First-principles data

At the r²SCAN+rVV10 level, the reaction Si-CH3 + HCl → Si-Cl + CH4 of one molecule with one Si-CH3 bond in amorphous hydrogenated silicon carbonitride (a-SiCN:H) containing 39 at.% hydrogen (Si36N22C28H54 model) (transition state of attack on Si bonded to 1 N and 3 C, at one 1.87 Å bond chosen for a low-energy TS, the leaving C linked to 3 H and 1 Si with angles of 111°, 111° and 112° to that bond) (remark: the glass is a bond-switching model; the highest of 2 saddles; a higher saddle may lie on the way) shows a net Bader charge of the silicon atom under attack of 2.84 e, an AIM charge on the departing carbon atom of -0.68 e, a Bader charge on the Cl atom of the molecule of -0.68 e and a net Bader charge on the transferring H of 0.34 e. According to HSE06 on r²SCAN geometries, an O atom (bonded to 3 In; 3.98 Å from the defect) at an O vacancy holding one H (charge -1; as H on metal; the missing O was bonded to 3 In; nearest metals In at 2.1 Å, In at 2.2 Å, In at 2.3 Å, In at 2.6 Å and In at 3.6 Å) in amorphous indium gallium zinc oxide with an atomic ratio of In:Ga:Zn = 10:1:1 (remark: such values missed their lab check; a learned potential made the glass; it may ionize in a larger cell; metals trap two of the electrons, and in HSE06 such forms are almost never as stable as charge +1) has an electric quadrupole coupling constant C_Q of the O-17 nucleus of 5.36 MHz. According to HSE06, a chromium substitutional on aluminum in corundum (aluminum oxide) (charge 0, spin 3/2, about C3 symmetry, nucleus: Cr with 6 O at 1.94 to 1.99 Å, part of the defect and with the most spin) (remark: not checked against measurements) has a chromium-53 nuclear quadrupole coupling constant (NQCC) of -0.88 MHz and an electric field gradient asymmetry parameter of 0.00. According to r2SCAN, a nitrogen substitutional on oxygen in bixbyite indium(III) oxide (charge +2, C1 symmetry, local vibrational mode: the only one, mainly a stretch of O-N) (remark: its lab check passed, but had no case like this) has a Δω_harm (¹⁴N → ¹⁵N at the defect N) of -17.2 cm⁻¹ and a ¹⁶O → ¹⁸O isotope shift of the harmonic frequency for an O atom 1.41 Å from the defect N atom of -24.7 cm⁻¹.